Calculated properties

With GGA-PBEsol, we obtain for the (110) surface of Ni2Cu3 [I4/mmm] (5.3 Å film) a density of states within about 0.2 eV of the Fermi energy of 1.117 states/eV per atom, a spin polarisation near the Fermi level of -57.58 % and a maximum local spin moment of 0.385 Bohr magnetons.

With PBE+D3(BJ), we obtain for a 2D sheet of monoclinic Ta2MoReS8 [Cm, No. 8] (2-layer) a density of states within about 0.2 eV of the Fermi energy of 0.347 states/eV per atom.

Calculations on the (11-20) surface of NiPt [R-3m] (4.0 Å film) with GGA-PBEsol yield a density of states within about 0.2 eV of the Fermi energy of 1.778 states/eV per atom, a spin polarisation near the Fermi level of -71.20 % and a maximum local spin moment of 0.901 Bohr magnetons.

Calculations on the (100) tetragonal CoNiSi4 surface [P4/nmm, No. 129] (3.8 Å thick layer) with DFT-LDA yield a density of states within about 0.2 eV of the Fermi energy of 0.506 states/eV per atom.

With rev-vdW-DF2, we obtain for a sheet of O1-CoO2 [P-3m1] (1 layer) a density of states within about 0.2 eV of the Fermi energy of 0.758 states/eV per atom, a spin polarisation near the Fermi level of -74.78 % and a maximum local spin moment of 0.754 Bohr magnetons.

Calculations on the (0001) hcp Cu surface (16.5 Å thick layer) with DFT-LDA yield a density of states within about 0.2 eV of the Fermi energy of 0.301 states/eV per atom.

Calculations on the (10-10) rhombohedral Li6AgZn surface [R-3m, No. 166] (3.9 Å thick layer) with r²SCAN yield a density of states within about 0.2 eV of the Fermi energy of 0.426 states/eV per atom.

With DFT-LDA, we obtain for a 2D sheet of rhombohedral PbSnSe2Te [R3m, No. 160] (1L) a density of states within about 0.2 eV of the Fermi energy of 0.437 states/eV per atom.

Calculations on the (100) surface of HfTiGe2Si2 [C2] (8.7 Å film) with GGA-PBE yield a density of states within about 0.2 eV of the Fermi energy of 0.450 states/eV per atom.

Calculations on the (110) CsCl-type RuAl surface (6.4 Å thick layer) with GGA-PBEsol yield a density of states within about 0.2 eV of the Fermi energy of 0.995 states/eV per atom.

With GGA-PBEsol, we obtain for the (001) orthorhombic NiGe surface [Pnma, No. 62] (5.7 Å thick layer) a density of states within about 0.2 eV of the Fermi energy of 0.565 states/eV per atom.

With GGA-PBEsol, we obtain for orthorhombic TaNb3N4 [Imm2, No. 44] a density of states within about 0.2 eV of the Fermi energy of 0.097 states/eV per atom.

Calculations on a thin (100)-oriented layer of RhGe (~9 Å thick, outermost Ge replaced by Sb) with DFT-LDA yield a density of states within about 0.2 eV of the Fermi energy of 0.758 states/eV per atom.

With r²SCAN, we obtain for the (001) surface of WPt [Pmma] (19.9 Å film) a density of states within about 0.2 eV of the Fermi energy of 0.673 states/eV per atom.

Calculations on the (11-20) surface of IrPd2NiSi2 [P3m1] (7.9 Å film) with GGA-PBE yield a density of states within about 0.2 eV of the Fermi energy of 0.545 states/eV per atom.

With vdW-DF-cx, we obtain for the (101) theta-Al2Cu surface [I4/mcm, No. 140] (7.5 Å thick layer) a density of states within about 0.2 eV of the Fermi energy of 0.357 states/eV per atom.